Pb2SiO4 (space group I4/mmm)
functional: DFT (r2SCAN)
hole conductivity effective mass (directional harmonic mean): 0.817 mₑ

Mg₂PbSiP₄ (space group I4̄, tetragonal)
functional: TASK
hole conductivity effective mass (directional harmonic mean): 0.416 mₑ

Ba₃Ga₂O₆ (space group I4/mmm, tetragonal)
functional: DFT (PBEsol)
hole conductivity effective mass (directional harmonic mean): 1.152 mₑ
shear modulus (VRH average): 48.35 GPa
modulus of elasticity (Hill average): 126.1 GPa
C11: 155.9 GPa
C12: 115.9 GPa

Ba₂LuFeO₆ (space group Fm3̄m, cubic)
functional: LAK
remark: not the ground state; doubtful
hole conductivity effective mass (directional harmonic mean): 1.708 mₑ

MgSc₂HfO₆ (space group R3, rhombohedral)
functional: DFT (LDA)
remark: doubtful
hole conductivity effective mass (directional harmonic mean): 2.532 mₑ

Na₃HF₂ (space group Immm, orthorhombic)
functional: DFT (PBEsol)
remark: doubtful
hole conductivity effective mass (directional harmonic mean): 3.358 mₑ

Ca3ZnO4 (space group I4/mmm)
functional: DFT (PBEsol)
remark: doubtful
hole conductivity effective mass (directional harmonic mean): 1.051 mₑ

NaPbTlBr6 (space group P312)
functional: DFT (LDA)
hole conductivity effective mass (directional harmonic mean): 1.911 mₑ

Al₇As₃Sb₄ (space group R3m, rhombohedral)
functional: DFT (PBEsol)
hole conductivity effective mass (directional harmonic mean): 0.243 mₑ
shear modulus (VRH average): 32.25 GPa
modulus of elasticity (Hill average): 82.01 GPa
C11: 107.6 GPa
C12: 37.27 GPa

K₂HgSiSSe₃ (space group Cm, monoclinic)
functional: DFT (PBEsol)
remark: doubtful
hole conductivity effective mass (directional harmonic mean): 1.004 mₑ

RbIBr (space group C2/m, monoclinic)
functional: DFT (r2SCAN)
remark: doubtful
hole conductivity effective mass (directional harmonic mean): 2.635 mₑ

Ba3PtO4 (space group I4/mmm)
functional: SOGGA11
hole conductivity effective mass (directional harmonic mean): 2.962 mₑ
C11: 163.1 GPa
C12: 102.8 GPa
C13: 12.79 GPa
C33: 85.45 GPa

MgHgZn2Se4 (space group I-42m)
functional: AK13
hole conductivity effective mass (directional harmonic mean): 0.488 mₑ

Rb₂InScS₄ (space group P2/m, monoclinic)
functional: mBEEF
remark: doubtful
hole conductivity effective mass (directional harmonic mean): 0.908 mₑ

RbCdP (space group P4/nmm, tetragonal)
functional: TM
hole conductivity effective mass (directional harmonic mean): 0.500 mₑ

PbMn₂I₆ (space group C2/m, monoclinic)
functional: r²SCAN+rVV10
remark: doubtful
hole conductivity effective mass (directional harmonic mean): 1.080 mₑ

kesterite-type Li₂CuPS₄
functional: DFT (LDA)
hole conductivity effective mass (directional harmonic mean): 1.028 mₑ

AuAlS₂ (space group R3̄m, rhombohedral)
functional: MN15-L
hole conductivity effective mass (directional harmonic mean): 0.651 mₑ

Cs2SnCd2Te4 (space group C2/m)
functional: DFT (PBEsol)
hole conductivity effective mass (directional harmonic mean): 0.786 mₑ
shear modulus (VRH average): 12.26 GPa
modulus of elasticity (Hill average): 30.86 GPa
VRH Poisson's ratio: 0.259
polycrystalline longitudinal sound velocity: 2.591 km s⁻¹

BaCu₂TiTe₃Se (space group P1, triclinic)
functional: rev-vdW-DF2
hole conductivity effective mass (directional harmonic mean): 0.418 mₑ

NaICl₆ (space group R3̄, rhombohedral)
functional: vdW-DF-C09
remark: doubtful
hole conductivity effective mass (directional harmonic mean): 2.293 mₑ

AuAlTe₂ (space group I4̄2d, tetragonal)
functional: optB86b-vdW
remark: doubtful: the gap is so narrow that the bands may be inverted
hole conductivity effective mass (directional harmonic mean): 0.068 mₑ

SrCd2Br5Cl (space group Cm)
functional: AM05
remark: doubtful
hole conductivity effective mass (directional harmonic mean): 2.694 mₑ

SnGe3S8 (space group C2/m)
functional: BEEF-vdW
hole conductivity effective mass (directional harmonic mean): 0.727 mₑ

Al2CO (space group I-42d)
functional: vdW-DF3-opt1
hole conductivity effective mass (directional harmonic mean): 1.293 mₑ

Cd₂AsI (space group I4̄2d, tetragonal)
functional: DFT (r2SCAN)
hole conductivity effective mass (directional harmonic mean): 0.625 mₑ

NaAuICl (space group R3m, rhombohedral)
functional: DFT (r2SCAN)
hole conductivity effective mass (directional harmonic mean): 1.173 mₑ

Ag₂ScInS₄ (space group I4̄, tetragonal)
functional: r²SCAN+rVV10
hole conductivity effective mass (directional harmonic mean): 2.041 mₑ

Au3AlGa2Se6 (space group C2/m)
functional: rMS-RPBEl
hole conductivity effective mass (directional harmonic mean): 0.562 mₑ

BeCd₅S₄Se₂ (space group Cm, monoclinic)
functional: optB88-vdW
hole conductivity effective mass (directional harmonic mean): 0.335 mₑ

Cs₂Zn₂AsP (space group C2/m, monoclinic)
functional: r²SCAN-L
hole conductivity effective mass (directional harmonic mean): 0.162 mₑ

Hg2Zn3S2Se3 (space group R3m)
functional: r²SCAN+rVV10
hole conductivity effective mass (directional harmonic mean): 0.208 mₑ